First-principles data

Al2IrSr2 in R-3m
functional: r2SCAN
ρλ product along the least favorable axis: 40.3 ×10⁻¹⁶ Ω m²
degree of transport spin polarisation: -6 %

TiSbS4 in P2/m
functional: r2SCAN+rVV10
T_vis of a 10 nm film: 57 %
width of the photon-energy range with hyperbolic dispersion: 0.52 eV
mean imaginary part of the interband dielectric function from 800 to 2500 nm: 4.9

AlIn4Mg5 in P4/mmm
functional: r2SCAN
C_abs/V of a small sphere in water (400–700 nm): 6.1 μm²/μm³
C_abs/V of a small sphere in water (700–1350 nm): 1.1 μm²/μm³

C12H13ClN2O3 in P21
functional: r2SCAN+rVV10
average electron effective mass: 17.00 mₑ

La2Pd4CuSn3 in P-4m2
functional: r2SCAN
calculated density: 8.56 g/cc

GaNaTe2 in I4/mcm
functional: r2SCAN+rVV10
pressure coefficient of the band gap dE_g/dP: -81.6 meV/GPa
computed volumetric deformation potential of the energy gap: 2.14 eV
computed aV (lowest direct gap): 1.77 eV
hydrostatic bulk modulus: 26.2 GPa

AlCa6N5 in P63/mcm
functional: r2SCAN
elastic stiffness constant C11: 156 GPa
elastic stiffness constant C12: 56.7 GPa
elastic stiffness constant C13: 29.9 GPa
elastic stiffness constant C33: 167 GPa
elastic stiffness constant C44: 16.7 GPa

Ga5AgMg4 in P4/mmm
functional: r2SCAN
average Mg Bader charge: 1.52 e
average Ag Bader charge: -0.19 e
average Ga Bader charge: -1.18 e

CoMgF6 in P-31c
functional: r2SCAN+U
shear modulus μ: 39.0 GPa
Young modulus: 93.1 GPa
ν: 0.19
calculated density: 3.75 g/cc
hydrostatic bulk modulus: 49.5 GPa
universal elastic anisotropy index: 0.54

Pu7SeBr12 in R-3
functional: r2SCAN+U
μ0M: 0.69 T
DOS spin polarization at EF: 100 %

AuCu2Pt9 in P4/mmm
functional: r2SCAN
average Pt Bader charge: -0.12 e
average Cu Bader charge: 0.51 e
average Au Bader charge: 0.06 e

YAg2RbCl6 in R3
functional: HSE06
computed Eg (direct): 3.98 eV
computed band-gap energy (incl. SOC): 3.90 eV